Calculated properties

crystal, symmetry, functional, "abs. cross section per particle volume (small sphere in water, 400–700 nm) [μm²/μm³]", "abs. cross section per particle volume (small sphere in water, 700–1350 nm) [μm²/μm³]"
tricopper silicide, "Pm3̄m, No. 221", r2SCAN, 27, 3.0
VWRh6, P-6m2, r2SCAN, 5.2, 2.3
AuPd₄Se, "C2/c, No. 15", r2SCAN, 18, 4.6
full-Heusler Co₂GaHf, -, r2SCAN, 11, 5.2
ordered ScMg₀.₂₅Zn₀.₇₅, "P4/mmm, No. 123", r2SCAN, 22, 5.9
Al₇Ni₁₆Sc₆, "Fm3̄m, No. 225", r2SCAN, 19, 5.5
AlGe₂Ta₅, "I4/mcm, No. 140", r2SCAN, 13, 4.9
AsLa₂Pt₃, "Fmmm, No. 69", r2SCAN, 14, 4.4
HfIn₅Zr₆, "P2/m, No. 10", r2SCAN, 15, 5.5
MgNSc₂Zr, "P4/mmm, No. 123", r2SCAN, 17, 6.0
Y5AgSi2, I4/mcm, r2SCAN, 25, 7.1
AcH₉Re, "P6₃/mmc, No. 194", r2SCAN, 11, 11